- trigonal Li₂GeTe₂ (#164): r²SCAN+rVV10 density 4.71 g/cm³, cohesive energy 3.12 eV/atom
- triclinic Ta₃Sn₄AlO₁₃ (#1): r²SCAN density 7.26 g/cm³, energy above competing phases 36 meV/atom, cohesive energy 6.14 eV/atom
- tetragonal InBa₂O₃Cl (#129): r²SCAN+rVV10 density 5.90 g/cm³, energy above competing phases -31 meV/atom, cohesive energy 5.08 eV/atom
- Ga3Si5P2 (Pmm2): GGA-PBEsol density 3.35 g/cm³, states at Fermi level 0.10 per eV per atom
- tetragonal Ag₂TcSc₃ (#123): r²SCAN density 6.59 g/cm³, energy above competing phases 19 meV/atom, cohesive energy 4.29 eV/atom, states at Fermi level 0.86 per eV per atom
- KNbMoO6 (P1): r²SCAN density 3.77 g/cm³, energy above competing phases 20 meV/atom, cohesive energy 5.81 eV/atom
- monoclinic Pb₂KCl₅ (#14): r²SCAN+rVV10 density 4.87 g/cm³, energy above competing phases -13 meV/atom, cohesive energy 3.40 eV/atom [expt.: density 4.63 g/cm³ (monoclinic)]
- cubic AlZnPt (#216): r²SCAN density 9.32 g/cm³, energy above competing phases 117 meV/atom, cohesive energy 4.26 eV/atom, states at Fermi level 0.38 per eV per atom